Simulation summary

| Formula | System | Functional | Remark | IP − IP_bare (each from the bulk valence band edge and averaged over both faces) [eV] |
|---|---|---|---|---|
| M-phase (P21/c) HfO2 (-101) film with 8 layers of metal ions and vacuum on both sides | H2O adsorbed on both faces, 3 per 35 Å² on each | one-shot HSE06 on r²SCAN+rVV10 orbitals and geometries | not checked against measurements; sensitive to the arrangement of H | -0.69 |